{"compound": "zirconium disilicide", "space_group": "Cmcm", "system": "vacancy-N pair (V_Si–N_i), vacancy on the 4c Si site whose nearest neighbor is Si at 2.39 Å, in a hole beside the vacant site", "method": "PBEsol", "remark": "not checked against measurements", "formation energy relative to that of off-center N on Si's site, at the 4c Si site whose nearest neighbor is Si at 2.39 Å [eV]": -0.09, "formation energy relative to that of N's most stable site (extreme Zr-rich limit, where a native defect costs no energy) [eV]": 0.00, "formation energy relative to that of N's most stable site (extreme Si-rich limit, where a native defect costs no energy) [eV]": 2.37, "formation energy relative to that of N's most stable site (chemical potentials midway between their two extremes) [eV]": 0.13}